Simulation summary

DFT (r2SCAN) run on a-InZnO (In:Zn = 1:2), O atom (bonded to 2 In and 2 Zn; 3.97 Å from the defect) at interstitial H (charge +1; as a hydroxyl; nearest metals Zn at 2.3 Å, Zn at 2.4 Å, In at 2.4 Å, Zn at 2.4 Å and In at 2.8 Å) (remark: not checked against measurements; a learned potential made the glass; without the cell's charged background, about 0.2 eV higher per unit of positive charge; with the core hole its sign may differ) finished: initial-state O 1s core-level binding energy shift relative to the O average in the defect-free film = -0.23 eV, defect-induced initial-state shift in the O 1s binding energy of the same atom = 0.06 eV
ωB97X-D3(BJ) run on gaseous SiS2, name: silicon disulfide finished: centre-to-ligand Si–S distance = 1.907 Å, sulfur–silicon–sulfur angle = 180 deg
r²SCAN+rVV10 run on an uncharged 180° domain wall in an SnS-type monolayer of SnS, at -2% strain along the armchair axis with the other axis held, started between two rows, two walls per 10 cells (remark: not checked against measurements; the wall may be at a saddle, and functionals differ widely) finished: DW energy E_DW (negative if the striped state is preferred) = 45.00 meV/Å, wall width (from the steepest gradient between rows) = 5.6 Å, max. polar off-centering between DWs divided by the monodomain value = 0.99
hybrid DFT (HSE06) run on Ge dangling bond (backed by two Ge and one O) with P in place of the Ge near the interface of HfO2 on Ge(001), at a depth of 0.3 Å in Ge, measured from interface 2 between its lower (001) face and HfO₂ (remark: one site in one model) finished: spin-only total magnetic moment of the supercell, charge state 0 = 0.00 μB, d(P–O), shortest bond of the P atom, q = 0 = 1.688 Å, q_IAO(P), charge state 0 = 0.45 e
ωB97M-V//ωB97X-D3(BJ) run on gas-phase decomposition of the GeH(NH₂)⁻ anion to NH₂⁻ and neutral GeH (remark: not checked against measurements) finished: reaction energy for dissociation at 0 K = 3.17 eV
rev-vdW-DF2 with HSE06 band edges run on YAl₃N₄ (Cm, No. 8), Mo at the Y position, ordered alloy, chemical potentials referenced to the elemental phases (remark: not checked against measurements) finished: midgap formation energy = 2.12 eV, most stable charge state with the Fermi level at midgap = 2 e
HSE06 on r²SCAN geometries run on InGaZnO₄ (amorphous, low density, 4.75 g/cm³), In atom (bonded to 6 O; 2.48 Å from the defect) at interstitial H (charge +1; as a hydroxyl; nearest metals Zn at 2.4 Å, In at 2.5 Å, Zn at 2.6 Å, Ga at 3.3 Å and Ga at 3.7 Å) (remark: such values missed their lab check, which had only other elements; a learned potential made the glass) finished: ¹¹⁵In NMR quadrupolar coupling parameter C_Q = 272 MHz
rev-vdW-DF2 run on reaction Mo(cyclo[C(CH2CH2)CHCHCHCH])(EtCp)* → Mo(EtCp)* + cyclo[C(CH2CH2)CHCHCHCH]* on Mo(110) (remark: this method missed its lab check) finished: activation barrier relative to the adsorbed reactant = 0.62 eV
LAK + Boltzmann transport with a constant mean free path run on Heusler Ni₂TaGa, r2SCAN-optimized geometry (remark: not checked against measurements; the lattice has imaginary phonons at 295 K in one or more functionals) finished: orbital magnetoresistance with the field perpendicular to the current (three-axis average, field × mean free path = 100 T nm) = 0.55 %, orbital magnetoresistance with the field perpendicular to the current (three-axis average, field × mean free path = 1000 T nm) = 34 %, orbital Δρ/ρ (B ∥ I, three-axis average, Bℓ = 100 T nm) = 0.17 %, orbital Δρ/ρ (B ∥ I, three-axis average, Bℓ = 1000 T nm) = 3.2 %
DFT (r2SCAN) run on GaAs (F-43m) with Cd on 1.56% of the Ga sites (3.4×10²⁰ cm⁻³), periodic array of neutral dopants, at the undoped r2SCAN lattice, no spin-orbit coupling (remark: not checked against measurements) finished: band velocity at the Fermi surface normalized to the undoped band's (corrected for the dopant array's band folding) = 0.95, spectral weight retained by the unfolded band at E_F = 87 %, relative Cd weight in the band's Fermi-surface states = 2.8 %, projected weight of the undoped band on the atom to be replaced, at the Fermi surface = 0.4 %
rev-vdW-DF2 run on atomic F adsorbate on the NiSi₂(111) surface with Si termination (remark: this method missed its lab check on binding energies) finished: ΔG_ads (harmonic approximation, 200 °C, 10 Pa) = -4.40 eV, ΔG_ads (harmonic approximation, 300 °C, 10 Pa) = -4.19 eV, ΔG_ads (harmonic approximation, 400 °C, 10 Pa) = -3.98 eV
LAK with a full core hole on r²SCAN geometries run on a-InZnO (In:Zn = 1:3), O atom (neighbours Zn at 1.95 Å (which has 4 O), Zn at 2.13 Å (4 O), In at 2.18 Å (5 O), In at 2.30 Å (6 O); 2.21 Å from the defect) at an O vacancy (charge +2; the missing O was bonded to 1 In and 4 Zn; nearest metals Zn at 2.0 Å, Zn at 2.0 Å, In at 2.3 Å, Zn at 2.8 Å and Zn at 2.9 Å) (remark: such values missed their lab check; a learned potential made the glass) finished: O K-edge XANES onset shift (same atom, with defect minus without) = 0.15 eV, centre-of-gravity shift of the O K-edge absorption spectrum with respect to the same atom in the defect-free cell = 0.05 eV
HSE06 (partly with r²SCAN force constants) + T-matrix and Boltzmann transport run on diamond-cubic Ge (Fd-3m), interstitial H, charge +1, no free-carrier scattering (remark: the same calculation in r2SCAN missed its lab check on dopants that give free carriers; rough, as an atom is too loosely held to be harmonic) finished: defect concentration at which κ_latt(300 K) is 10% below its defect-free value = 5.7e+19 cm^-3
B2GP-PLYP-D3(BJ)//ωB97X-D3(BJ) run on the gas-phase ion-pair formation e⁻ + CoCp(NH3) → Co(NH3)⁺ + Cp⁻ + e⁻ (remark: not checked against measurements; spin-contaminated; an electronic state is unsure) finished: minimum energy thermochemically required for the reaction at 0 K = 8.35 eV
r²SCAN+rVV10 run on a free-standing (110) film of 8 cation layers cut from polar orthorhombic (Pca21) Hf0.5Zr0.5O2, polar axis c, Hf and Zr in alternate planes, with 3 × (O added as a peroxide) on each face per 37 Å² cell (remark: not checked against measurements; the k-mesh can miss a band edge) finished: χ (from bulk CBM, face with higher E_vac) = 4.57 eV, E_ea relative to the bulk conduction-band edge (face with the lower vacuum energy) = 4.15 eV
ωB97M-V/SMD//B3LYP-D4 run on aqueous reaction SiH-NH + H2O (Si–N cleavage, assisted by H₃PO₄) at a corner of the Si3N4 model cage Si₄(NH)₆ with H termination of the other corners, microsolvated by 3 extra waters, 1 mol/L etchant, associative route (remark: this method missed its lab check; rough, as its top isn't a saddle; ωB97M-V's Si-N barriers are far below those from measured etch rates) finished: overall free-energy barrier ΔG‡ (25 °C, largest climb from the reactants or any earlier minimum) = 16.1 kJ/mol, log10 of the per-bond transition state theory rate in s⁻¹ at 25 °C in 1 M etchant = 10.0
DFT-LDA run on 4-formula-unit SrTiO₃ perovskite supercell with 1 La substituted for Sr and 1 Al for Ti, lowest arrangement found, (111) film at -2% biaxial strain, space group P1, pseudocubic axes a ≤ b ≤ c, single domain at 0 K and fixed strain (remark: the same calculation in r2SCAN+rVV10 missed its lab check; for one orientation of the dopants; the cell is polar, so this may be a frozen ferroelectric's response; omits the quantum motion that keeps real SrTiO3 non-polar) finished: Tr(ε_static)/3 = 60.5, static k value in the film thickness direction = 63.8, ε_a(0) = 55.7, ε_b(0) = 83.1, static ε_r along c = 42.8
transition-state theory on r²SCAN+rVV10 run on amorphous Al2O3 with 7.2 OH per nm², reaction O-H* + Ru(tmm)(CO)3 → O-Ru(CO)3(tmm·H)* (Ru(tmm)(CO)3 = tricarbonyl(trimethylenemethane)ruthenium) at a full inhibitor layer of butylphosphonic acid (bound by BuPO3H2 + OH* → PC4H10O3* + H2O; 5.4 per nm²), less one molecule per cell,, 1.11 nm² cell, gas at 10 Pa (remark: not checked against measurements; from a constrained structure, not a true saddle; one patch of a glass that a learned potential made; the reference layer relaxed to a lower form; the slab has a lower form; with estimated vibrations) finished: log10(A / s⁻¹) for the reaction from the adsorbed state at 250 °C = 12.0, decadic logarithm of the rate coefficient in s⁻¹ for reaction out of the adsorbed state at 250 °C = -55.7
optB88-vdW//rev-vdW-DF2 run on decomposition of adsorbed CCHCHCHCCHC to adsorbed CHCCHCHCHC and adsorbed atomic carbon on the Ir(111) surface (remark: the same calculation in rev-vdW-DF2 missed its lab check) finished: activation barrier relative to the adsorbed reactant = 1.57 eV
PBE0-D3(BJ) run on gas-phase reaction CH2NH → HCN + H2 (remark: the same calculation in ωB97M-V missed its lab check on main-group barriers) finished: ΔH‡(298 K), single step = 393.8 kJ/mol, ΔS‡(298 K, 1 bar), single step = 5 J/(mol K)
ωB97M-V//ωB97X-D3(BJ) run on oxidative addition reaction PtCl₂(CO)₂ + CH₃CH₂I → Pt(C₂H₅)Cl₂I(CO)₂ in the gas phase (remark: this method missed its lab check on transition metals' reaction enthalpies) finished: ΔH_rxn at 298 K = 51.8 kJ/mol, reaction Gibbs free energy (T = 100 °C, p = 1 bar) = 115.5 kJ/mol, reaction Gibbs free energy (T = 200 °C, p = 1 bar) = 133.3 kJ/mol, reaction Gibbs free energy (T = 300 °C, p = 1 bar) = 150.9 kJ/mol, reaction Gibbs free energy (T = 400 °C, p = 1 bar) = 168.4 kJ/mol
PBE0-D3(BJ) on r²SCAN+rVV10 geometries run on SiO₂ (amorphous, ordinary density, from bond switching), reaction Si-O + HF → Si-F + H-O of one molecule with one Si-O bond, attack on the Si of an SiO4 unit at one 1.64 Å bond chosen for a low saddle point, leaving O shared by 2 Si with a bridging angle of 129° (remark: the glass is a bond-switching model) finished: theoretical supercell bandgap at the Γ point prior to insertion of the molecule = 8.31 eV, theoretical Γ-point band gap of the supercell in the pre-reaction complex = 8.31 eV, theoretical E_g(Γ) of the product cell = 8.31 eV
HSE06-D3//r²SCAN+rVV10 run on hydroxylated monoclinic HfO₂(001) (7.6 bridging OH per nm²) with adsorbed ZrCl₄, intact molecule, surface coverage 0.95 nm^-2 (remark: not checked against measurements) finished: adsorption energy, defined as E(adsorbate/surface) − E(surface) − E(free adsorbate) = -3.10 eV
DFT (PBEsol) run on PdSi (Pnma, No. 62), disorder due to antisite defects, long-range order parameter S = 0.75, with 1 fully ordered and 0 fully disordered (remark: a cell changed shape, which a film might not allow) finished: minimum Pd–Pd nearest-neighbor distance = 2.59 Å, closest Pd···Si contact = 2.27 Å, minimum Si–Si nearest-neighbor distance = 2.30 Å
DFT (r2SCAN) run on SrIrIn₂ (Cmcm, No. 63), geometry optimized at the r²SCAN level, axis convention a < c < b finished: a-axis ρ₀λ figure of merit in the constant-mean-free-path approximation = 13.2 ×10⁻¹⁶ Ω m², b-axis ρ₀λ figure of merit in the constant-mean-free-path approximation = 34.8 ×10⁻¹⁶ Ω m², c-axis ρ₀λ figure of merit in the constant-mean-free-path approximation = 14.6 ×10⁻¹⁶ Ω m², resistivity-mean free path product ρλ in the constant-λ approximation (from the orientationally averaged conductivity) = 17.4 ×10⁻¹⁶ Ω m²
ωB97M-V//PBE0-D3(BJ) run on gas-phase reaction Fe(CO)4(OH2) → Fe(CO)4 + H2O (remark: this method missed its lab check; unsure, as CCSD(T) disagrees; a ground state's spin is unsure) finished: bond-breaking enthalpy at 298 K = 36.4 kJ/mol, G(products) − G(reactants) at 298 K and 1 bar = -10 kJ/mol, G(products) − G(reactants) at 500 K and 1 bar = -41 kJ/mol, G(products) − G(reactants) at 700 K and 1 bar = -71 kJ/mol
r²SCAN-D4//ωB97X-D3(BJ) run on gas-phase reaction HfCpCl3 + SiH(OSiH3)3 → HfHCl3 + Si(OSiH3)3(cyclo[CHCHCHCHCH]), second reactant: a molecular model of a hydride; surface modeled: silica (remark: not checked against measurements; the saddle lies below the separated products; another of the model's groups binds in the highest saddle, which may lie too low) finished: singlet TS enthalpy relative to isolated reactants (T = 298 K) = 123.7 kJ/mol
PBEsol ΔSCF on r²SCAN+rVV10 geometries run on bare W(110) surface, surface W atom (bonded to 10 W, and to N of the adsorbate; 0.1 Å above the adsorbate-free surface's top heavy atom; one of 4 alike) beside reacted Ta(NMe2)5 (split into C8H24N4Ta (on W) and C2H6N (on W)), 0.88 nm⁻² coverage (remark: its lab check passed, but had no case like this; other products may be lower) finished: tungsten 4f7/2 electron binding energy below the Fermi level after calibration against a single experimental peak = 31.24 eV, W 4f7/2 core-level shift with respect to the substrate line = -0.16 eV
r²SCAN+rVV10 run on a free-standing (110) film of 4 cation layers cut from rutile (P42/mnm) TiO2, 2×1 cell, with 2 × (O replaced by 2 F) on each face per 38 Å² cell (remark: not checked against measurements; the k-mesh can miss a band edge) finished: IP (average of both sides) = 9.03 eV, electron affinity χ (two-surface average) = 6.72 eV, theoretical energy band gap (counting any surface states) = 2.31 eV
ωB97M-V//ωB97X-D3(BJ) run on gaseous AlMe2(OAc), name: (acetato)dimethylaluminium (remark: not checked against measurements; the ion is at best metastable) finished: adiabatic EA = -0.32 eV, anion VDE = 1.20 eV
scalar-relativistic r²SCAN run on silicon–yttrium neutral-atom pair in isolation, lowest state found, V(r)/(Z_1Z_2e²/4πε_0r) (remark: not checked against measurements) finished: φ(r = 1.1 Å) = 0.0104, φ(r = 1.2 Å) = 0.00745, φ(r = 1.3 Å) = 0.00522, φ(r = 1.4 Å) = 0.00360, φ(r = 1.5 Å) = 0.00244, φ(r = 1.6 Å) = 0.00160
ωB97X-D3(BJ) run on gaseous TeCl(NEtMe)⁻, doublet, anion of: chloro(ethylmethylamido)tellurium finished: tellurium–chlorine distance = 2.798 Å, tellurium–nitrogen distance = 2.066 Å, Cl–Te–N valence angle = 168 deg